DFT results

Compound  Space group  System  Method  Remark  Formation energy [eV per atom]
Al₂InGa₃As₄N₂  Cm, no. 8  -  GGA-PBE  doubtful: it includes the strain energy of another functional's geometry  -0.34
Ti₄HfRuC₂N₄  C2, no. 5  -  GGA-PBEsol  doubtful: it relaxed to a cell whose proportions differ from the given one's by over 8%  -1.26
GaAl₃PSb₃  Cm, no. 8  -  r²SCAN  doubtful: it includes the strain energy of another functional's geometry  -0.31
Bi2Sb2SeTe5  Pm  -  r²SCAN+D3(BJ)  -  -0.23
AlGa2Se2S  -  sheet  PET-OMat-S (machine-learned potential)  -  -0.66
1T-HfSe₂  P-3m1, no. 164  -  r²SCAN+rVV10  -  -1.55
SnGeSeS  Amm2, no. 38  -  PET-OMAD-S (machine-learned potential)  -  -0.31
Sb₄Se₃TeS₂  Pm, no. 6  -  DFT-LDA  -  -0.24
BiSbI₆  R3, no. 146  -  GGA-PBEsol  doubtful: it includes the strain energy of another functional's geometry  -0.65
WSeTe  R3m, no. 160  -  r²SCAN+D3(BJ)  -  -0.32
InGaO₃ (indium gallium oxide)  R32, no. 155  -  GGA-PBEsol  -  -1.77
BaSr₄Ta₂Nb₂O₁₅  P3m1, no. 156  -  SevenNet-l3i5+D3(BJ) (machine-learned potential)  -  -3.02